At the r2SCAN level, Y₄ScSe₅ in I4/mmm shows a L* of 77, an a* of 6, a color parameter b* of 45 and a chroma (C*ab) of 46.

At the r2SCAN level, NbPt₄Be₃ in P4/mmm shows a L* of 79, an a* of 1, a color parameter b* of 4 and a chroma (C*ab) of 4.

At the r²SCAN+rVV10 level, Fr₂TlAuCl₆ in Fm-3m shows a L* of 59, an a* of 12, a color parameter b* of 69 and a chroma (C*ab) of 70.

At the r2SCAN level, LaAu in Cmcm shows a L* of 82, an a* of -1, a color parameter b* of 16 and a chroma (C*ab) of 16.

At the r2SCAN level, Ti₂RhCu in P4/mmm shows a L* of 73, an a* of 7, a color parameter b* of 3 and a chroma (C*ab) of 7.

According to r2SCAN, La₂Pd₃Zn₅ in Ibam has a L* of 83, an a* of -1, a color parameter b* of 9 and a chroma (C*ab) of 9.

At the r2SCAN level, Zr5Rh2In4 in Pbam shows a L* of 79, an a* of 0.00, a color parameter b* of 3 and a chroma (C*ab) of 3.

At the r²SCAN+rVV10 level, PdRhTe6 in R-3 shows a L* of 85, an a* of 2, a color parameter b* of 0.00 and a chroma (C*ab) of 2.